Computed values

The reaction SiH2* → SiH* + H* (decomposition of an adsorbed fragment; the group's H moves to a surface Si atom that is two bonds from its site) bridging the two atoms of one dimer (Si and Si) on otherwise bare Si(001)-2×1 with one Ge atom in the nearest like top site that isn't bonded to the site (2.36 nm² simulation cell) was studied in transition-state theory on rev-vdW-DF2//r2SCAN+rVV10 (remark: r2SCAN+rVV10 missed its lab check on barriers; the path was followed in a higher electronic state), where its log k (base 10, s⁻¹), 400 °C equals 6.0, its log k (base 10, s⁻¹), 600 °C equals 7.6, its log k (base 10, s⁻¹), 800 °C equals 8.6 and its log k (base 10, s⁻¹), 1000 °C equals 9.3.

The etch step (*O)3Si(OH) + HF(g) + H2O(g) → (*O)2SiF(OH) + *OH + H2O(g) (HF breaking the Si-O back bond, with H2O as the proton's relay) on hydroxylated low-cristobalite SiO2(101) with 4.9 non-geminal silanols per nm² (in-plane supercell area: 1.63 nm2) was studied in transition-state theory on RPBE//r2SCAN+rVV10 (remark: r2SCAN+rVV10 missed its lab check on barriers; the products lie above the transition state), where its log10 of the surface reaction rate constant in s⁻¹ at 25 °C, from the adsorbed state equals -12.0, its log10 of the surface reaction rate constant in s⁻¹ at 250 °C, from the adsorbed state equals -2.0 and its log10 of the surface reaction rate constant in s⁻¹ at 600 °C, from the adsorbed state equals 3.3.

Within transition-state theory on RPBE//r2SCAN+rVV10, the reaction SiH2Cl* → SiHCl* + H* (decomposition of an adsorbed fragment; the group's H moves to a surface Si atom that is three or more bonds from its site, and its Si atom bonds to a surface Si atom that is two bonds from its site) at the two atoms of one dimer (Si-SiH2Cl and Si-Cl) on Si(001)-2×1 surface with a single subsurface P atom beneath the reactive site, otherwise clean (2.36 nm² simulation cell) (remark: r2SCAN+rVV10 missed its lab check on barriers; a bare dimer is flat rather than buckled in some state; a spin crossing wasn't calculated; its electronic state is in doubt) is found to have a log k (base 10, s⁻¹), 400 °C of 6.0, a log k (base 10, s⁻¹), 600 °C of 7.6, a log k (base 10, s⁻¹), 800 °C of 8.6 and a log k (base 10, s⁻¹), 1000 °C of 9.3.

Within transition-state theory on HSE06-D3(BJ)//r2SCAN+rVV10, the ligand transfer F* + AlCl(CH3)2 → Cl* + AlF(CH3)2, which hands Cl to a top La atom (originally bonded to 9 F) on LaF3(0001) (1.33 nm² cell) (remark: r2SCAN+rVV10 missed its lab check on barriers; a higher saddle may lie on the way; a lower path may exist; the products lie above the transition state; the saddle may be that of another motion) is found to have a log10 of the surface reaction rate constant in s⁻¹ at 150 °C, from the adsorbed state of 6.2, a log10 of the surface reaction rate constant in s⁻¹ at 250 °C, from the adsorbed state of 7.6 and a log10 of the surface reaction rate constant in s⁻¹ at 350 °C, from the adsorbed state of 8.5.

Within transition-state theory on HSE06-D3(BJ)//r2SCAN+rVV10, the etch step (*N)2SiF2 + HF(g) + NH3(g) → (*N)SiF3 + *NH + NH3(g) (HF breaking the Si-N back bond, with NH3 as the proton's relay; once the site has reacted with 1 HF; the site also has a dative bond to *NH2) on β-Si3N4(0001) with 6.0 NH2 and 6.0 NH per nm² (1.50 nm² cell) (remark: r2SCAN+rVV10 missed its lab check on barriers) is found to have a log10 of the surface reaction rate constant in s⁻¹ at 25 °C, from the adsorbed state of -15.2, a log10 of the surface reaction rate constant in s⁻¹ at 250 °C, from the adsorbed state of -3.4 and a log10 of the surface reaction rate constant in s⁻¹ at 600 °C, from the adsorbed state of 2.8.

Within transition-state theory on HSE06-D3(BJ)//r2SCAN+rVV10, the reaction Si2H6(g) + H* → SiH3* + SiH4(g) (exchange with a surface group; the molecule's Si atom gives one of its own H atoms to the leaving group, and takes the surface's) at a surface Si atom on Si(001)-(2×1):H with a single C atom directly beneath the reaction site (2.36 nm² simulation cell) (remark: not checked against measurements) is found to have a log10 of the surface reaction rate constant in s⁻¹, starting from the adsorbed state, at 800 °C of 3.6 and a log10 of the surface reaction rate constant in s⁻¹, starting from the adsorbed state, at 1000 °C of 5.0.

The reaction GeH2* → Ge* + H2(g) (elimination from an adsorbed fragment; the group's H leaves with one of its own H atoms) bridging neighbouring atoms of two dimers in one row (Si and Si) on otherwise clean silicon (001)-(2×1) surface (2.36 nm² simulation cell) was studied in transition-state theory on r2SCAN+rVV10 (remark: not checked against measurements; a state with two lone dangling bonds may have a lower, spin-polarized form), where its log k (base 10, s⁻¹), 400 °C equals 1.1, its log k (base 10, s⁻¹), 600 °C equals 4.0, its log k (base 10, s⁻¹), 800 °C equals 5.8 and its log k (base 10, s⁻¹), 1000 °C equals 7.0.

The reaction H* + H* → H2(g) (recombinative desorption) at the two atoms of one dimer (Si-H and Si-H) on otherwise bare Si(001)-2×1 with one As atom in the nearest like top site that isn't bonded to the site (2.36 nm² simulation cell) was studied in transition-state theory on rev-vdW-DF2//r2SCAN+rVV10 (remark: r2SCAN+rVV10 missed its lab check on barriers), where its log k (base 10, s⁻¹), 400 °C equals -4.1, its log k (base 10, s⁻¹), 600 °C equals -0.1, its log k (base 10, s⁻¹), 800 °C equals 2.5 and its log k (base 10, s⁻¹), 1000 °C equals 4.2.

The reaction Si2H6(g) → Si2H5* + H* (dissociative adsorption) at the two atoms of one dimer (bare Si and bare Si) on clean Si0.75Ge0.25(001)-2×1 (2.41 nm² cell) was studied in transition-state theory on r2SCAN+rVV10 (remark: this method missed its lab check on barriers; one random arrangement of the alloy), where its log10 of the surface reaction rate constant in s⁻¹, starting from the adsorbed state, at 800 °C equals 10.7 and its log10 of the surface reaction rate constant in s⁻¹, starting from the adsorbed state, at 1000 °C equals 10.9.

Within transition-state theory on r2SCAN+rVV10, the reaction Mg(C5H5)2(g) + H* → MgC5H5* + C5H6(g) (exchange with a surface group; the molecule's C atom bonds to the surface group's H atom, and the rest of the molecule stays on the surface) at a surface N atom on hydrogen-covered AlN(000-1) (θ_H = 0.75 ML, cell area 1.00 nm²) (remark: not checked against measurements; crowded by its periodic images) is found to have a log10 k (s⁻¹) for barrier crossing starting from an intermediate, 1100 °C of 7.4, a log10 k (s⁻¹) for barrier crossing starting from an intermediate, 1350 °C of 8.1 and a log10 k (s⁻¹) for barrier crossing starting from an intermediate, 1600 °C of 8.7.

The reaction Be (adatom) + Al (top layer) → Be (top layer) + Al (adatom) (an adatom's exchange into the top layer) on clean AlAs (110) (1.36 nm² simulation cell) was studied in transition-state theory on r2SCAN+rVV10 (remark: not checked against measurements), where its log k (base 10, s⁻¹), 400 °C equals 8.4, its log k (base 10, s⁻¹), 550 °C equals 9.2 and its log k (base 10, s⁻¹), 700 °C equals 9.8.

The etch step *PtBr + *Br → PtBr2(g) (the Pt is an adatom, and takes Br from the terrace) on Pt(111) whose terrace holds 3.7 Br atoms per nm² (in-plane supercell area: 1.07 nm2) was studied in transition-state theory on rev-vdW-DF2//r2SCAN+rVV10 (remark: not checked against measurements; its electronic state is in doubt; other bonds change too; the products lie above the transition state; the saddle may be that of another motion), where its base-10 logarithm of the rate constant over the barrier, in s⁻¹, at 25 °C equals 10.8, its base-10 logarithm of the rate constant over the barrier, in s⁻¹, at 250 °C equals 11.5 and its base-10 logarithm of the rate constant over the barrier, in s⁻¹, at 600 °C equals 11.9.

The reaction PH2C(CH3)3(g) → PHC(CH3)3* + H* (dissociative adsorption) at two bonded surface atoms (bare Ge and bare Ge) on Ge(110) surface with its remaining dangling bonds terminated by H (1.36 nm² simulation cell) was studied in transition-state theory on RPBE//r2SCAN+rVV10 (remark: r2SCAN+rVV10 missed its lab check on barriers), where its log10 of the surface reaction rate constant in s⁻¹, starting from the adsorbed state, at 300 °C equals 5.5, its log10 of the surface reaction rate constant in s⁻¹, starting from the adsorbed state, at 400 °C equals 6.6 and its log10 of the surface reaction rate constant in s⁻¹, starting from the adsorbed state, at 500 °C equals 7.4.

The etch step CH3Cl(g) → CH3 (on 3 Re) + Cl (on 3 Re) (CH3Cl breaking its C-Cl bond) on clean Re(0001) slab (in-plane supercell area: 1.05 nm2) was studied in transition-state theory on r2SCAN+rVV10 (remark: not checked against measurements), where its log10 of the surface reaction rate constant in s⁻¹ at 25 °C, from the adsorbed state equals 6.5, its log10 of the surface reaction rate constant in s⁻¹ at 250 °C, from the adsorbed state equals 9.4 and its log10 of the surface reaction rate constant in s⁻¹ at 600 °C, from the adsorbed state equals 11.1.

Within transition-state theory on r2SCAN+rVV10, the etch step *Hf + *OH + HF(g) → *Hf-F + H2O(g) (HF turning OH into H2O) on OH-covered amorphous HfO2 (6.7 nm⁻²) (in-plane supercell area: 1.19 nm2) (remark: not checked against measurements; one patch of a glass that a learned potential made; other bonds change too; the products lie above the transition state) is found to have a log10 k (k in s⁻¹) at 25 °C, starting from an intermediate of 7.6, a log10 k (k in s⁻¹) at 250 °C, starting from an intermediate of 10.0 and a log10 k (k in s⁻¹) at 600 °C, starting from an intermediate of 11.2.